DFT results

monoclinic Ag1 F4 O1 V1 (P2$_{1}$/c), hole carriers | HSE06 + SOC (remark: The holes are so heavy that they may hop rather than move in bands, which the calculation assumes) | highest power factor over relaxation time (300 K) 7.1 ×10¹⁰ W/(m K² s) | highest power factor over relaxation time (600 K) 6.9 ×10¹⁰ W/(m K² s) | highest power factor over relaxation time (900 K) 5.8 ×10¹⁰ W/(m K² s)
Ga2Te5 (C2/m) | r2SCAN and r2SCAN+rVV10 | highest polar longitudinal frequency 244 cm-1